DFT results

## rutile titanium dioxide
r²SCAN results
hole effective mass mh* harmonically averaged over directions: 2.545 m₀
experiment: TiO2 (anatase, I41/amd): hole mass 0.8 m_e